Simulation summary

Task: estimate the r²SCAN+rVV10 result for the reaction O-H* + O-SiHMe(OEt)* → (O)2SiHMe* + EtOH (later ligand exchange; following O-H* + SiHMe(OEt)2 → O-SiHMe(OEt)* + EtOH; the grafted Si is bonded to one O of the surface) on a-SiO₂ surface with an areal OH density of 4.1 × 10¹⁴ cm⁻² (1.45 nm² cell) (remark: one patch of a glass that a learned potential made; the reference surface relaxed to a lower form).
Answer: lower bound on the magnitude of the TS imaginary frequency 257 1/cm

Q: What does r²SCAN+rVV10 give for the etch step (*Ge)(*Si)(*SiH)Ge(OH) + H2O(g) + H2O(g) → (*Si)(*SiH)Ge(OH)2 + *GeH + H2O(g) (H2O breaking the Ge-Ge back bond, with a second H2O as the proton's relay) on (100) surface of Si₀.₅Ge₀.₅ in the 2×1 reconstruction with one H at each end of every dimer (at the Ge that starts bonded to O at 1.81, Si at 2.40, Si at 2.47 and Ge at 2.45 Å, whose 2.45 Å bond breaks, 1.22 nm² cell) (remark: one random arrangement of the alloy)?
A: The lower bound on the magnitude of the TS imaginary frequency is 976 1/cm.

Q: What does r²SCAN+rVV10 give for the etch step (*Ge)2(*GeH)Ge(SH) + HF(g) + H2O(g) → (*Ge)2GeF(SH) + *GeH2 + H2O(g) (HF breaking the Ge-Ge dimer bond, with H2O as the proton's relay) on Ge(100)-(2×1), with one SH and one H on each dimer, and every SH on the same side of the row (at a site where one Ge atom starts bonded to S at 2.26, Ge at 2.45, Ge at 2.46, Ge at 2.50 Å, 1.28 nm² cell)?
A: The minimum possible magnitude of the TS imaginary frequency is 107 1/cm.

Q: What does r²SCAN+rVV10 give for the etch step F2(g) → F (on a further Si) + F (on the site's neighbour Si), with the surface's Si-Si parted (the first reaction of F2 near the Si-Si chain bond of (*Si)(*SiF)2SiF) on F-terminated Si(110) (one F per surface Si atom) (1.25 nm² cell) (remark: so low a frequency is only rough)?
A: The lower bound on the magnitude of the TS imaginary frequency is 33 1/cm.